- amorphous InGaZnO4 of low density (4.75 g/cm³), In atom (bonded to 5 O at 2.03 to 2.28 Å), defect-free, quenched sample 1: HSE06 on r2SCAN geometries (remark: such values missed their lab check, which had only other elements; a learned potential made the glass) QCC C_Q for In-115 243 MHz